monoclinic Fe(SeO3)F (space group P21/c); r2SCAN+U; bulk over shear modulus 1.94; longitudinal sound speed 5.25 km/s; transverse sound speed 2.90 km/s; mean sound speed 3.23 km/s; Debye temperature 410 K; minimum lattice thermal conductivity 1.1 W/(m K)
orthorhombic Na2NpO4 (space group Pbam); r2SCAN+U; energy above hull 0.0 meV/atom; density 6.05 g/cm³
trigonal LaZrSbO6 (space group P-31c); r2SCAN; computed least direct gap with spin-orbit coupling 4.38 eV
rhombohedral Na5AuSb2 (space group R-3m); r2SCAN+rVV10 shifted to the HSE06 gap; refractive index at long wavelengths 2.94; electronic permittivity 8.67; refractive index at 589 nm 3.68; birefringence at long wavelengths 0.995; birefringence at 589 nm 1.761; onset of direct absorption at 1 per μm 1.56 eV